Relaxed structures from a DFT study of Cu(acac) adsorbed on Al/Cu-terminated θ-CuAl2(101)

They can include metastable forms and reference structures, such as a clean host or a free molecule. Learned potentials proposed many of the starting structures, and made any amorphous part.

A slab (Al48C5Cu25H7O2), relaxed in rev-vdW-DF2 with the first 30 atoms held:
87
Lattice="12.0884 0 0 -3.0221 11.6434 0 0 0 25" pbc="T T F"
Al 3.979 2.763 6
Al 10.023 2.763 6
Al 0.957 6.644 6
Al 7.001 6.644 6
Al -2.065 10.525 6
Al 3.979 10.525 6
Cu 0 1.254 6.348
Cu 6.044 1.254 6.348
Cu 3.022 5.135 6.348
Cu 9.066 5.135 6.348
Cu 0 9.016 6.348
Cu 6.044 9.016 6.348
Al 0.957 3.626 6.696
Al 7.001 3.626 6.696
Al 3.979 7.507 6.696
Al 10.023 7.507 6.696
Al 0.957 11.388 6.696
Al 7.001 11.388 6.696
Al 2.065 1.235 7.896
Al 8.11 1.235 7.896
Al -0.957 5.116 7.896
Al 5.088 5.116 7.896
Al 2.065 8.997 7.896
Al 8.11 8.997 7.896
Cu 3.022 3.607 8.244
Cu 9.066 3.607 8.244
Cu 0 7.488 8.244
Cu 6.044 7.488 8.244
Cu 3.022 11.369 8.244
Cu 9.066 11.369 8.244
Al 5.077 2.08 8.605
Al 11.088 2.074 8.611
Al 2.06 5.971 8.592
Al 8.085 5.969 8.588
Al -0.976 9.843 8.585
Al 5.066 9.838 8.581
Al 7.02 11.318 9.718
Al 0.96 3.575 9.772
Al 7.004 3.583 9.761
Al 4.013 7.442 9.774
Al 10.041 7.437 9.775
Al 0.964 11.32 9.753
Cu 2.986 2.041 10.133
Cu 3.016 9.805 10.148
Cu 9.057 9.795 10.14
Cu 9.013 2.098 10.25
Cu 0.019 5.94 10.153
Cu 6.042 5.907 10.161
Al 10.09 4.459 10.311
Al 0.956 0.482 10.517
Al 6.998 0.517 10.517
Al 3.992 4.385 10.486
Al 7.023 8.236 10.506
Al 0.981 8.261 10.505
Al 5.001 2.003 11.599
Al 11.1 2.014 11.645
Al 5.055 9.731 11.628
Al -0.996 9.752 11.65
Al 2.034 5.88 11.662
Al 8.025 5.888 11.73
Cu 9.123 0.369 11.937
Cu 3.035 0.413 12.026
Cu 6.075 4.245 12.032
Cu 3.06 8.182 12.044
Cu 9.097 8.187 12.034
Cu 0.056 4.317 12.084
Al 1.694 2.514 12.344
Al 1.668 10.279 12.335
Al 7.717 10.256 12.336
Al -1.328 6.419 12.355
Al 4.702 6.366 12.359
Cu 9.685 4.164 12.611
Al 7.496 2.318 12.757
O 8.72 3.048 14.037
O 6.904 1.11 14.056
H 11.171 3.128 15.121
C 7.419 0.781 15.191
C 9.129 2.556 15.185
H 4.023 10.339 15.247
C 8.508 1.459 15.77
C 10.302 3.237 15.796
H 10.109 4.319 15.872
C 3.788 11.231 15.853
H 2.693 11.327 15.856
H 8.885 1.107 16.728
H 10.55 2.83 16.782
H 4.16 11.081 16.873

A slab (Al48C5Cu25H7O2), relaxed in rev-vdW-DF2 with the first 30 atoms held:
87
Lattice="12.0884 0 0 -3.0221 11.6434 0 0 0 25" pbc="T T F"
Al 3.979 2.763 6
Al 10.023 2.763 6
Al 0.957 6.644 6
Al 7.001 6.644 6
Al -2.065 10.525 6
Al 3.979 10.525 6
Cu 0 1.254 6.348
Cu 6.044 1.254 6.348
Cu 3.022 5.135 6.348
Cu 9.066 5.135 6.348
Cu 0 9.016 6.348
Cu 6.044 9.016 6.348
Al 0.957 3.626 6.696
Al 7.001 3.626 6.696
Al 3.979 7.507 6.696
Al 10.023 7.507 6.696
Al 0.957 11.388 6.696
Al 7.001 11.388 6.696
Al 2.065 1.235 7.896
Al 8.11 1.235 7.896
Al -0.957 5.116 7.896
Al 5.088 5.116 7.896
Al 2.065 8.997 7.896
Al 8.11 8.997 7.896
Cu 3.022 3.607 8.244
Cu 9.066 3.607 8.244
Cu 0 7.488 8.244
Cu 6.044 7.488 8.244
Cu 3.022 11.369 8.244
Cu 9.066 11.369 8.244
Al 5.068 2.089 8.595
Al 11.113 2.076 8.585
Al 2.027 5.971 8.595
Al 8.094 5.953 8.615
Al 5.077 9.843 8.589
Al -0.969 9.851 8.588
Al 0.968 3.578 9.738
Al 7.029 3.522 9.824
Al 4.004 7.435 9.757
Al 10.034 7.46 9.786
Al 0.969 11.347 9.752
Al 7.012 11.328 9.768
Cu 2.962 2.043 10.15
Cu 9.05 2.002 10.113
Cu 3.027 9.809 10.142
Cu 9.044 9.799 10.124
Cu 6.053 5.905 10.168
Cu 0 6.006 10.28
Al 10.149 4.474 10.353
Al 0.938 0.481 10.495
Al 7.001 0.494 10.461
Al 4.055 4.342 10.512
Al 0.992 8.303 10.486
Al 7.019 8.267 10.509
Al 11.053 1.984 11.629
Al 2.113 5.888 11.593
Al -1.026 9.761 11.647
Al 4.894 1.963 11.662
Al 8.118 5.973 11.693
Al 5.062 9.781 11.656
Cu 2.987 0.375 12.033
Cu 8.715 3.583 12.036
Cu 0.095 4.247 11.986
Cu 3.102 8.204 12.033
Cu 9.102 8.216 12.035
Cu 9.059 0.444 12.066
Cu 6.181 4.225 12.091
Al 4.747 6.382 12.345
Al 1.697 10.316 12.319
Al 1.626 2.419 12.382
Al 7.743 10.31 12.353
Al -1.032 6.829 12.574
Al 7.198 1.904 12.797
O -1.294 5.337 13.676
O 0.082 7.614 13.832
C -0.925 5.151 14.916
H 11.232 3.031 14.962
C 0.329 7.262 15.052
H 2.168 8.291 15.295
H 9.652 3.714 15.362
C 10.735 3.852 15.51
C -0.156 6.076 15.623
C 1.202 8.2 15.82
H 0.752 9.205 15.818
H 10.983 3.777 16.575
H 0.106 5.852 16.655
H 1.37 7.869 16.851

A slab (Al48C5Cu25H7O2), relaxed in rev-vdW-DF2 with the first 30 atoms held:
87
Lattice="12.0884 0 0 -3.0221 11.6434 0 0 0 25" pbc="T T F"
Al 3.979 2.763 6
Al 10.023 2.763 6
Al 0.957 6.644 6
Al 7.001 6.644 6
Al -2.065 10.525 6
Al 3.979 10.525 6
Cu 0 1.254 6.348
Cu 6.044 1.254 6.348
Cu 3.022 5.135 6.348
Cu 9.066 5.135 6.348
Cu 0 9.016 6.348
Cu 6.044 9.016 6.348
Al 0.957 3.626 6.696
Al 7.001 3.626 6.696
Al 3.979 7.507 6.696
Al 10.023 7.507 6.696
Al 0.957 11.388 6.696
Al 7.001 11.388 6.696
Al 2.065 1.235 7.896
Al 8.11 1.235 7.896
Al -0.957 5.116 7.896
Al 5.088 5.116 7.896
Al 2.065 8.997 7.896
Al 8.11 8.997 7.896
Cu 3.022 3.607 8.244
Cu 9.066 3.607 8.244
Cu 0 7.488 8.244
Cu 6.044 7.488 8.244
Cu 3.022 11.369 8.244
Cu 9.066 11.369 8.244
Al 5.09 2.078 8.624
Al 11.101 2.076 8.595
Al 2.042 5.959 8.594
Al 8.091 5.968 8.582
Al -0.988 9.838 8.592
Al 5.087 9.846 8.593
Al 7.009 3.617 9.729
Al 10.05 7.407 9.739
Al 0.956 11.317 9.748
Al 0.952 3.575 9.751
Al 3.991 7.455 9.755
Al 7.002 11.378 9.759
Cu 2.998 2.032 10.115
Cu 6.028 5.925 10.136
Cu 2.999 9.805 10.141
Cu 9.05 2.076 10.182
Cu -0.004 5.922 10.156
Cu 9.044 9.81 10.168
Al 10.098 4.371 10.395
Al 6.981 0.514 10.494
Al 3.94 4.406 10.479
Al 7.025 8.204 10.522
Al 0.961 8.259 10.499
Al 0.886 0.54 10.572
Al 5.043 9.734 11.603
Al -0.997 9.762 11.617
Al 4.985 2.028 11.708
Al 2.003 5.893 11.68
Al 8.004 5.822 11.785
Al 11.105 1.988 11.916
Cu 9.104 8.118 11.943
Cu 3.03 0.43 12.016
Cu 9.015 0.406 11.987
Cu 5.95 4.332 11.998
Cu 3.027 8.196 12.032
Cu 0.049 4.311 12.088
Al 1.822 2.649 12.288
Al 7.617 2.607 12.283
Al 4.679 6.433 12.346
Al 1.643 10.278 12.336
Al 7.721 10.309 12.27
Al -1.351 6.375 12.377
Cu 9.714 4.152 12.784
O 8.649 2.655 13.754
C 9.206 1.295 13.85
O 8.311 10.8 13.886
C 10.641 1.42 14.242
C 11.532 0.37 14.387
H 1.571 0.153 14.543
H 7.325 0.44 14.562
H 10.895 2.34 14.786
C 8.379 0.521 14.87
H 5.755 11.147 14.995
C 0.724 0.52 15.146
H 0.907 1.561 15.443
H 8.419 1.039 15.847
H -2.346 11.538 16.052
